Calculated properties

crystal; system; functional; remark; oxygen-17 quadrupolar coupling C_Q [MHz]
amorphous InGaZnO4; "O atom (bonded to 3 In and 1 Zn; 3.31 Å from the defect) at an O vacancy (charge +2; the missing O was bonded to 2 In and 1 Zn; nearest metals In at 1.9 Å, In at 2.3 Å, Zn at 2.4 Å, Ga at 3.4 Å and Ga at 3.5 Å)"; LAK on r2SCAN geometries; "such values missed their lab check; a learned potential made the glass; includes a lasting rearrangement of the glass"; -0.74